PBEsol predicts that Ga2 In1 O6 Sc1 in P-3m1 has a θD from elastic constants of 552.5 K.
SevenNet-l3i5 (machine-learned potential) gives Co1 Cu2 Mg1 O4 in Pm a θD from elastic constants of 289.4 K.
PET-OMat-S (machine-learned potential) predicts that Al6PAs5 in Pm has a θD from elastic constants of 400.2 K.
GFN1-xTB (tight binding) gives Ge5 Si7 in Cm a θD from elastic constants of 403.2 K.